Calculated properties

BaNiIrSi₂ (I4̄m2, tetragonal), with the lattice vectors of BaPtIrSi₂ / r2SCAN / average nearest-neighbor distance 2.578 Å / mean distance between the nickel site and the 4 closest atoms 2.341 Å
Mg₂Pb₃S₃Se₂ (Imm2, orthorhombic), under biaxial strain of +2% in the (001) plane, other dimensions fixed / HSE06 / average nearest-neighbor distance 2.773 Å / minimum first-shell distance around Pb 2.826 Å / maximum first-shell bond length around lead 3.216 Å
Pd₇Cu (I4/mmm, tetragonal), with the lattice vectors of Ag₇Cu / PBEsol / average nearest-neighbor distance 2.801 Å / mean distance between the palladium site and the 12 closest atoms 2.834 Å
Cu₂HgGa₂S₅ (Cm, monoclinic), with the lattice vectors of Cu₂HgIn₂S₅ / r2SCAN / average nearest-neighbor distance 2.363 Å / mean distance between the gallium site and the 4 closest atoms 2.379 Å
BaSr₂Lu₂O₆ (I4/mmm, tetragonal), with the lattice vectors of BaSr₂Sc₂O₆ / HSE06 / average nearest-neighbor distance 2.165 Å / mean distance between the lutetium site and the 5 closest atoms 2.082 Å
ZrMn₂Cu₃ (P4/mmm, tetragonal), with the lattice vectors of ZrMn₂Zn₃ / PBEsol / average nearest-neighbor distance 2.625 Å / mean first-shell distance at the Cu site 2.803 Å
Zr₅W₃ (P4/mmm, tetragonal), with the lattice vectors of Ta₅W₃ / r2SCAN / average nearest-neighbor distance 2.762 Å / mean first-shell distance at the Zr site 2.992 Å
Si2CGe (Cmm2), +3% uniaxial strain along [001], other dimensions held / r2SCAN / average nearest-neighbor distance 2.080 Å / minimum first-shell distance around C 1.951 Å / maximum first-shell bond length around carbon 2.087 Å
Pt₂Al₃ (P3̄m1, trigonal), +2.4% axial strain along [0001] at fixed cross-section / r2SCAN / average nearest-neighbor distance 2.552 Å / minimum first-shell distance around Al 2.542 Å / maximum first-shell bond length around aluminum 3.070 Å
Pt₂CuAl₄ (C2/m, monoclinic), with the lattice vectors of Ni₂CuAl₄ / r2SCAN / average nearest-neighbor distance 2.416 Å / mean distance between the platinum site and the 11 closest atoms 2.629 Å
In₂GaAs₃ (C2/m, monoclinic), with the lattice vectors of In₂GaSb₃ / PBEsol / average nearest-neighbor distance 2.626 Å / mean distance between the arsenic site and the 8 closest atoms 3.200 Å
CaBi2GeO6 (R3), on the lattice of CaBi2NbO6 / r2SCAN / average nearest-neighbor distance 2.063 Å / mean distance between the germanium site and the 3 closest atoms 1.929 Å